{"compound": "rhombohedral C3 Cr2 N6", "space_group": "#167", "method": "r2SCAN", "root-mean-square displacement of Cr along one axis at 0 K [Å]": 0.038, "root-mean-square displacement of C along one axis at 0 K [Å]": 0.055, "root-mean-square displacement of N along one axis at 0 K [Å]": 0.058}
{"compound": "ZnInGaTeSe3", "space_group": "P1", "system": "electrons", "method": "HSE06 + SOC", "maximum PF/τ at 300 K [×10¹⁰ W/(m K² s)]": 2.1, "maximum PF/τ at 600 K [×10¹⁰ W/(m K² s)]": 8.2, "maximum PF/τ at 900 K [×10¹⁰ W/(m K² s)]": 18}
{"compound": "orthorhombic O4 Sb1 Sc1", "space_group": "#65", "system": "at 300 K", "method": "r2SCAN", "median phonon mean free path for heat conduction [nm]": 64, "median speed of heat-carrying phonons [km/s]": 4.2, "thermal-conductivity-weighted median phonon lifetime [ps]": 15}
{"compound": "monoclinic F6 K2 Zr1", "space_group": "#15", "method": "r2SCAN", "average vibrational frequency of the potassium atoms [cm^-1]": 133, "average vibrational frequency of the zirconium atoms [cm^-1]": 247, "average vibrational frequency of the fluorine atoms [cm^-1]": 289}